tetragonal PdCu4Zn5(110) surface in P4/mmm, 6.3 Å film by DFT (r2SCAN) -> mean density of states in a window of roughly ±0.2 eV centred on EF 0.312 states/eV per atom
orthorhombic Hf2ZrN(100) surface in Cmmm, 4.8 Å film by DFT (PBEsol) -> mean density of states in a window of roughly ±0.2 eV centred on EF 1.150 states/eV per atom
trigonal TiMo2SiC4 in P3m1 by DFT (r2SCAN) -> mean density of states in a window of roughly ±0.2 eV centred on EF 0.235 states/eV per atom
rhombohedral ScInO(10-11) surface in R-3m, 11.8 Å film by r2SCAN+D3(BJ) (remark: doubtful) -> mean density of states in a window of roughly ±0.2 eV centred on EF 0.250 states/eV per atom
monoclinic PdAu6In2(010) surface in C2/m, 8.2 Å film by DFT (r2SCAN) (remark: doubtful) -> mean density of states in a window of roughly ±0.2 eV centred on EF 0.286 states/eV per atom
Rh4Pt5, (110) slab, about 12 Å thick ({100} on the underlying cubic axes), with Ir for the outermost Pt by DFT (PBEsol) -> mean density of states in a window of roughly ±0.2 eV centred on EF 1.568 states/eV per atom
tetragonal ZrAu2Al2(100) surface in P4/nmm, 6.1 Å film by r2SCAN+SOC -> mean density of states in a window of roughly ±0.2 eV centred on EF 0.584 states/eV per atom
hexagonal Y3PtPd2In3(10-10) surface in P-62m, 13.1 Å film by GAM (remark: doubtful) -> mean density of states in a window of roughly ±0.2 eV centred on EF 0.707 states/eV per atom
InSn2, (001) slab, about 7 Å thick, with Sb for the outermost Sn by WC (remark: doubtful) -> mean density of states in a window of roughly ±0.2 eV centred on EF 0.749 states/eV per atom
Nb2CSb in R-3m by BLYP -> mean density of states in a window of roughly ±0.2 eV centred on EF 0.701 states/eV per atom, average Fermi velocity 4.048 10⁵ m/s
tetragonal Hf4NbC5(100) surface in I4/m, 3.6 Å film by hybrid DFT (HSE06) -> mean density of states in a window of roughly ±0.2 eV centred on EF 0.417 states/eV per atom
FePt2Ni8, (100) film, about 12 Å thick (on the ordered crystal's own axes), with Pd for the outermost Pt by AM05 -> mean density of states in a window of roughly ±0.2 eV centred on EF 1.198 states/eV per atom, spin polarization near the Fermi level -70.61 %, maximum atom-resolved spin moment 2.712 Bohr magnetons
Hf2Zr2N3 in C2/m, (110) surface, 9.2 Å film by rev-vdW-DF2 -> mean density of states in a window of roughly ±0.2 eV centred on EF 0.559 states/eV per atom
tetragonal Ti2Mo2Rh(110) surface in I4/mmm, 4.4 Å film by DFT (r2SCAN) -> mean density of states in a window of roughly ±0.2 eV centred on EF 1.241 states/eV per atom
rhombohedral Ir2CuAl4 in R-3m by HISS+SOC -> mean density of states in a window of roughly ±0.2 eV centred on EF 0.168 states/eV per atom
monoclinic FrRbO4(010) surface in C2/m, 8.5 Å film by DFT (r2SCAN) -> mean density of states in a window of roughly ±0.2 eV centred on EF 1.936 states/eV per atom
rhombohedral Co3Ni2(10-11) surface in R-3m, 8.5 Å film by N12 -> mean density of states in a window of roughly ±0.2 eV centred on EF 1.282 states/eV per atom, spin polarization near the Fermi level -76.20 %, maximum atom-resolved spin moment 1.751 Bohr magnetons
Li2IrCl6 in R-3 by rMS-RPBEl -> mean density of states in a window of roughly ±0.2 eV centred on EF 0.635 states/eV per atom, spin polarization near the Fermi level -75.54 %, maximum atom-resolved spin moment 0.599 Bohr magnetons
CaBSi in P-6m2, (11-20) surface, 8.8 Å film by DFT (PBEsol) (remark: doubtful) -> mean density of states in a window of roughly ±0.2 eV centred on EF 0.387 states/eV per atom
orthorhombic TiIr2(100) surface in Cmmm, 3.8 Å film by DFT (LDA) -> mean density of states in a window of roughly ±0.2 eV centred on EF 1.388 states/eV per atom
rhombohedral ordered Sr0.375Ca0.625(11-20) surface in R-3m, 10.0 Å film by hybrid DFT (HSE06) (remark: doubtful) -> mean density of states in a window of roughly ±0.2 eV centred on EF 1.175 states/eV per atom
Sc3BiTe2, (001) slab, about 12 Å thick (on the ordered crystal's own axes) by DFT (PBEsol) -> mean density of states in a window of roughly ±0.2 eV centred on EF 0.779 states/eV per atom
Ti4MoIr5 in P4/mmm, (110) surface, 8.1 Å film by DFT (LDA) -> mean density of states in a window of roughly ±0.2 eV centred on EF 0.940 states/eV per atom
dicobalt germanide, (100) slab, about 7 Å thick by hybrid DFT (HSE06) -> mean density of states in a window of roughly ±0.2 eV centred on EF 0.180 states/eV per atom, spin polarization near the Fermi level 57.76 %, maximum atom-resolved spin moment 1.970 Bohr magnetons
tetragonal ZrAg5(110) surface in P4/mmm, 6.2 Å film by hybrid DFT (HSE06) -> mean density of states in a window of roughly ±0.2 eV centred on EF 0.383 states/eV per atom
Ti4C2SbP in P-6m2, (11-20) surface, 7.9 Å film by MVS -> mean density of states in a window of roughly ±0.2 eV centred on EF 0.418 states/eV per atom
hexagonal Zr6SnBi2 in P-62m by SOGGA -> mean density of states in a window of roughly ±0.2 eV centred on EF 0.453 states/eV per atom
rhombohedral niobium gallium carbide(11-20) surface in R-3m, 9.4 Å film by hybrid DFT (HSE06) -> mean density of states in a window of roughly ±0.2 eV centred on EF 0.422 states/eV per atom
Ni3In in I4/mmm by DFT (PBEsol) (remark: doubtful: the average over energy may be far from the value at the Fermi level itself, and can even change the other way) -> mean density of states in a window of roughly ±0.2 eV centred on EF 1.368 states/eV per atom
cubic TaGe(001) surface in P213, 7.6 Å film by HSE12 -> mean density of states in a window of roughly ±0.2 eV centred on EF 0.294 states/eV per atom
tetragonal MgY4In3 in I4/mmm by hybrid DFT (HSE06) -> mean density of states in a window of roughly ±0.2 eV centred on EF 0.442 states/eV per atom
cubic AgS2(001) surface in Pa-3, 9.2 Å film by DFT (LDA) -> mean density of states in a window of roughly ±0.2 eV centred on EF 0.577 states/eV per atom